DFT results

Crystal  Case  Functional  WF [eV]
MgSc₂Au₄In  (112̄0)-oriented slab, film thickness ~12 Å, {110}-oriented with respect to the parent cubic axes, Ga in place of the outermost In  optPBE-vdW  4.13